Simulation summary

At the PET-MAD-S 1.6 (machine-learned potential) level, the (100) face of Ti5C2N3 (C2/m, #12) (17.5 Å slab) shows a surface energy per unit area of 4.35 J/m2.

At the PBE+D3(BJ) level, a neutral missing S atom (site 4 of 4) in TaWMo2S8 (P-6m2, #187) (36 atoms per supercell) shows an average nearest-neighbor outward relaxation at the defect site of 0.029 Å and a maximum atomic displacement in the host lattice of 0.032 Å.

At the DFT (PBEsol) level, a neutral missing Br atom in Cd2AsBr (P3m1, #156) (36 atoms per supercell) shows an average nearest-neighbor outward relaxation at the defect site of 0.194 Å and a maximum atomic displacement in the host lattice of 0.277 Å.

According to r2SCAN meta-GGA, a neutral missing Sn atom in Ti2ZnSn (Pmmm, #47) (32-atom supercell, elemental reference states) (remark: doubtful: it includes the strain energy of another functional's geometry) has an E_f of 1.98 eV.

According to WC, Cd4SSeTe2 (Pmm2, #25) (remark: doubtful: it includes the strain energy of another functional's geometry) has an enthalpy of formation of -0.46 eV/atom.

According to r2SCAN meta-GGA, the (111) face of Pt3Hg (Pm-3m, #221) (4.6 Å slab) has a surface energy per unit area of 1.21 J/m2.

According to HSEsol, a neutral missing O atom (3-fold site) in SnSiO4 (P-421m, #113) (24 atoms per supercell) has a calculated largest gap near EF of 3.026 eV and a calculated energy separation between the highest filled and lowest empty states of 3.026 eV.

According to PET-OMat-S (machine-learned potential), Al on the Zn site in CsCl-type LaZn (1-in-16 replacement) has a ΔE_sub of -0.04 eV.